First-principles data

Calculations on Ag2Ga3Y2 (C2/m, #12) with PET-OMat-S (machine-learned potential) yield a bulk modulus of 74 GPa.
Calculations on Pt3Ta (I4/mmm, #139) with HSE yield a bulk modulus of 287 GPa.
With PET-MAD-S 1.6 (machine-learned potential), we obtain for IrMoNb2 (P4/mmm, #123) a bulk modulus of 188 GPa.
With PET-OMat-S (machine-learned potential), we obtain for ordered MgSn0.5Si0.5N2 (Ama2, #40) a bulk modulus of 136 GPa.
Calculations on KInCl3 (R-3) with r²SCAN yield a bulk modulus of 18 GPa.
Calculations on Be2CuScTe4 (Aem2, #39) with SevenNet-0+D3(BJ) (machine-learned potential) yield a bulk modulus of 51 GPa.
With MACE-MPA-0 (machine-learned potential), we obtain for Sc2FeAl4Sn2 (I4/mmm) a bulk modulus of 86 GPa.
Calculations on C3SiW8 (R-3m, #166) with SevenNet-l3i5 (machine-learned potential) yield a bulk modulus of 289 GPa.
Calculations on Ca2ClCrO3 (P4/nmm, #129) with rVV10 yield a bulk modulus of 83 GPa.
When HgSe (F-43m) is measured, the bulk modulus is 48.3 GPa. Calculations on tiemannite (mercury selenide) with Stillinger-Weber (force field) yield a bulk modulus of 52 GPa.
Calculations on CaS2Sn (P4/nmm, #129) (started as P21/m) with GGA-PBEsol yield a bulk modulus of 60 GPa.
With SevenNet-l3i5 (machine-learned potential), we obtain for Ti2Co3Al2 (R3m) a bulk modulus of 139 GPa.
Calculations on C5Ge7Sn4 (Pm, #6) with PET-OMat-S (machine-learned potential) yield a bulk modulus of 48 GPa.
Calculations on ThRhSb (F-43m) with r²SCAN yield a bulk modulus of 120 GPa.
With HSE, we obtain for Ga3La4O12Sc (P-1, #2) (on the lattice of La4AlGa3O12) a bulk modulus of 220 GPa.
With MACE-MPA-0 (machine-learned potential), we obtain for CrPt9Ti2 (P4/mmm, #123) a bulk modulus of 244 GPa.
With EAM (force field), we obtain for Ag7Pd2 (I4/mmm, #139) a bulk modulus of 110 GPa.
With PET-MAD-S 1.6 (machine-learned potential), we obtain for Ba3CaTe2Se2 (Imm2) a bulk modulus of 37 GPa.
With MACE-MPA-0 (machine-learned potential), we obtain for Nb2Ir2GaBi (I-42d) a bulk modulus of 148 GPa.
Calculations on Mn4Mo5V (P4/mmm, #123) with PET-OMat-S (machine-learned potential) yield a bulk modulus of 195 GPa.
Calculations on Ca7O2Sb3 (I4/mmm, #139) (on the lattice of Ca7Bi3O2) with r²SCAN yield a bulk modulus of 44 GPa.
With r²SCAN, we obtain for CoIr2Mo (Amm2, #38) a bulk modulus of 309 GPa.
With PET-OMat-S (machine-learned potential), we obtain for Cu4MoNi3 (P-4m2, #115) a bulk modulus of 175 GPa.
With GGA-PBEsol, we obtain for SrMg2PbTe4 (P2/m) a bulk modulus of 45 GPa.